## m-Hf₀.₅Zr₀.₅O₂ (111) slab in vacuum (P21/c, 2 cation layers), lateral cell dimensions optimized, areas counted as cut, Hf and Zr on alternating atomic planes, nothing adsorbed
HSE06 on r2SCAN+rVV10 geometries results
remark: not checked against measurements; the film left that phase as it relaxed, and what it became depends on the search
slab energy in excess of the bulk crystal divided by the total area of both surfaces: 0.854 J m-2
energy with respect to the bulk monoclinic (P21/c) phase: 652.8 meV per cation
vacuum-level difference ΔE_vac between the two sides (absolute value): 0.00 eV